First-principles data

Task: estimate the DFT (LDA) result for IrSn2 (space group Fm-3m).
Answer: bulk modulus B 137 GPa

Task: estimate the PET-OMat-S (machine-learned potential) result for TaC (tantalum carbide) (space group P6_3/mmc) (starting prototype: wurtzite).
Answer: bulk modulus B 241 GPa
In experiments on TaC (Fm-3m), the bulk modulus is 330 GPa (298 K, isothermal).

Task: estimate the PET-MAD-S 1.6 (machine-learned potential) result for YInN2 (space group P4/mmm).
Answer: bulk modulus B 161 GPa

Task: estimate the r²SCAN+D3(BJ) result for TiBa2SiO6 (space group Fm-3m).
Answer: bulk modulus B 199 GPa

Task: estimate the DFT-PBE result for GaIn2N2As (space group Imm2).
Answer: bulk modulus B 95 GPa

Task: estimate the EAM (force field) result for W5Ti2 (space group Fmmm).
Answer: bulk modulus B 221 GPa

Q: What does DFT-PBE give for defect chalcopyrite cadmium gallium telluride?
A: The bulk modulus B is 25 GPa.

Task: estimate the PET-OMat-S (machine-learned potential) result for Ni3Ru2Si10 (space group I4/mmm).
Answer: bulk modulus B 159 GPa

Task: estimate the PET-OMat-S (machine-learned potential) result for NbTaCN (space group P-6).
Answer: bulk modulus B 275 GPa

Q: What does DFT-PBE give for Ge3Si (space group P-4m2)?
A: The bulk modulus B is 68 GPa.

Q: What does SevenNet-l3i5 (machine-learned potential) give for VPbO2Se (space group P4/mmm)?
A: The bulk modulus B is 73 GPa.

Task: estimate the EAM (force field) result for Fe2Co3Pt7Ni2 (space group P4mm).
Answer: bulk modulus B 222 GPa

Q: What does DFT (LDA) give for Al3PAs2 (space group Imm2)?
A: The bulk modulus B is 79 GPa.

Q: What does DFT (r2SCAN) give for Fe (iron) (space group Fm-3m) (remark: doubtful)?
A: The bulk modulus B is 319 GPa.
Experimentally, Fe (bcc, Im-3m) has a bulk modulus of 168.3 GPa.

Task: estimate the DFT-PBE result for AlCoRuNb (space group P4mm).
Answer: bulk modulus B 200 GPa

Task: estimate the MACE-MPA-0+D3(BJ) (machine-learned potential) result for AlGaIn3Sb5 (space group R3m).
Answer: bulk modulus B 48 GPa

Q: What does DFT (LDA) give for WNi (space group P4/mmm)?
A: The bulk modulus B is 305 GPa.

Q: What does DFT-PBE give for MnV (space group Pm-3m)?
A: The bulk modulus B is 243 GPa.

Q: What does DFT (r2SCAN) give for BiCdLi (space group F-43m)?
A: The bulk modulus B is 37 GPa.

Q: What does PET-OMAD-S (machine-learned potential) give for WSnLi2O6 (space group P4/m)?
A: The bulk modulus B is 144 GPa.

Task: estimate the PET-OMat-S (machine-learned potential) result for fcc lead.
Answer: bulk modulus B 41 GPa
In the lab, it shows a bulk modulus of 43 GPa (298 K, isothermal).

Task: estimate the GFN1-xTB (tight binding) result for 6H-SiC (space group P63mc).
Answer: bulk modulus B 204 GPa
Experiment gives it a bulk modulus of 230.2 GPa (6H, pressure derivative fixed at 4, XRD).

Q: What does PET-OMat-S (machine-learned potential) give for HfMoN2 (space group P-3m1)?
A: The bulk modulus B is 274 GPa.

Task: estimate the PET-OMAD-S (machine-learned potential) result for rock salt sodium chloride.
Answer: bulk modulus B 25 GPa
In experiments on it, the bulk modulus is 23.8 GPa (adiabatic).